Simulation summary

Compound	System	Theory	Remark	ΔE vs. bulk rutile (P42/mnm) [meV per cation]	Excess energy of the underlying bulk polymorph over bulk rutile (P42/mnm) [meV per cation]
free-standing α-PbO2-type (Pbcn) TiO2(100) slab with 5 cation layers	indices defined for lattice constants 4.5, 5.5, 4.9 Å, nothing adsorbed	PBEsol on r2SCAN+rVV10 geometries	not checked against measurements; these methods wrongly put other TiO2 phases below rutile	412.0	-23.0